Calculated properties

We ran r²SCAN+rVV10 on a (1 0 0)-oriented surface of YCoSi (P4/nmm) (3.9 Å thick film) and found that its E_surf is 1.97 J/m².

When Zn replacing Cu in auricupride (AuCu3) (site fraction 1/24) is calculated with GGA-PBEsol (remark: doubtful), the substitution energy is -0.33 eV.

When monoclinic Y2O3 (C2/m) is calculated with r2SCAN meta-GGA, the theoretical minimum direct band gap is 4.779 eV. Measurements on Y2O3 (Ia-3) find a band gap of 5.6 eV (approximate).

When a (1 1 0)-oriented surface of L10 FeNi (5.2 Å thick film) is calculated with DFT-LDA, the D(E) averaged from about 0.2 eV below to about 0.2 eV above EF is 1.030 states/eV per atom, the spin polarisation near the Fermi level is -58.92 % and the largest local magnetic moment (spin contribution) is 2.912 μB.